compound & space group & case & method & remark & conduction band minimum below the vacuum level [eV] \\
\hline
As1 Ga1 In4 P4(100) & Imm2, no. 44 & 8.2 Å film & r²SCAN & - & 3.87 \\
Br2 Pb2 S1 & Cmcm, no. 63 & 2D form, 1 layer & LDA & - & 3.47 \\
S8 Ti1 Zr3 & - & neutral missing S atom (next to 1 Ti and 2 Zr) in a sheet, 36-atom cell & r²SCAN & - & 5.26 \\
Br3 K2 Tl1(001) & Immm, no. 71 & 20.9 Å film & PBEsol & - & 1.43 \\
Au1 K1 Te2(100) & P4/mbm, no. 127 & 12.1 Å film & LDA & - & 4.49 \\
Hg1 Se2 Zn1(110) & I-42d, no. 122 & 10.4 Å film & HLE16 & - & 5.33 \\
Bi2 F12 Zn1 & - & substitutional O impurity at the F site (site 2 of 6) in a sheet, 8.33% O & HLE16 & doubtful & 10.12 \\
F4 Fr5 H1(001) & I4/m, no. 87 & 9.2 Å film & HSE06 & - & 0.60 \\
VSe2 & - & sheet & HSE06 & - & 4.95 \\
Ba1 Fe1 I1 O6(11-20) & P312, no. 149 & 7.9 Å film & HSE06 & not the ground state & 5.17 \\
Br6 Ca1 Pb2 & C2/m, no. 12 & 2D form, 1 layer & r2SCAN+rVV10 & - & 3.66 \\
Ge1 Hg1 Sr2(110) & Fm-3m, no. 225 & 5.5 Å film & HSEsol+SOC & - & 2.74 \\
Al3 As2 In1 P2(11-20) & R3m, no. 160 & 10.0 Å film & HSE12+SOC & - & 4.21 \\
Al1 Rb1 S2(110) & Ama2, no. 40 & 5.2 Å film & HSE06 & - & 2.21 \\
V2Cr2GaSe8 & Imm2 & (110) surface, 15.1 Å film & r2SCAN+rVV10 & - & 5.17 \\
Ba1 Mg1 Si1(010) & Pnma, no. 62 & 4.8 Å film & PBEsol+D3 & - & 0.95 \\